Computed values

When RhAuAl2 (#67) is calculated with r2SCAN, the theoretical density is 10.01 g/cm3, the energy relative to competing phases is 25 meV/atom, the cohesion energy is 4.77 eV/atom and the electronic DOS g(E_F) is 0.10 per eV per atom.
We ran r2SCAN+rVV10 on Sr6Cd2As2Te5 (R-3m) and found that its theoretical density is 5.17 g/cm3, its energy relative to competing phases is 12 meV/atom and its cohesion energy is 3.81 eV/atom.
We ran r2SCAN+rVV10 on Sr13Pd2 (#2) and found that its theoretical density is 3.06 g/cm3, its energy relative to competing phases is 3 meV/atom, its cohesion energy is 2.47 eV/atom and its electronic DOS g(E_F) is 0.62 per eV per atom.
When Mg2Pt5Ge (#55) is calculated with r2SCAN, the theoretical density is 15.15 g/cm3, the energy relative to competing phases is -77 meV/atom, the cohesion energy is 5.20 eV/atom and the electronic DOS g(E_F) is 0.12 per eV per atom.
We ran r2SCAN on Mo4P5 (#109) and found that its theoretical density is 6.74 g/cm3, its energy relative to competing phases is 158 meV/atom, its cohesion energy is 4.88 eV/atom and its electronic DOS g(E_F) is 0.41 per eV per atom.
When Ti2Ni-type Hf2Co is calculated with r2SCAN, the theoretical density is 12.91 g/cm3, the energy relative to competing phases is 85 meV/atom, the cohesion energy is 6.01 eV/atom and the electronic DOS g(E_F) is 0.80 per eV per atom.
We ran r2SCAN on Na4Mg3CdH12 (P-1) and found that its theoretical density is 2.14 g/cm3, its energy relative to competing phases is 31 meV/atom and its cohesion energy is 2.15 eV/atom.
We ran r2SCAN on TaAgAl (#129) and found that its theoretical density is 10.42 g/cm3, its energy relative to competing phases is 69 meV/atom, its cohesion energy is 4.96 eV/atom and its electronic DOS g(E_F) is 0.36 per eV per atom.